Computed values

| Formula | Space group | Theory | Mean interlayer d-spacing [Å] |
|---|---|---|---|
| Sn$_{2}$SSe$_{3}$ | P2/m | r2SCAN+D3(BJ) | 6.161 |
| Zr$_{2}$Se$_{3}$Te | C2/m | HSE06+D3 | 6.507 |
| RhSbS$_{3}$ | P2$_{1}$/m | r2SCAN+D3(BJ) | 8.929 |
| MnNiS$_{4}$ | C2/m | r2SCAN+rVV10 | 5.284 |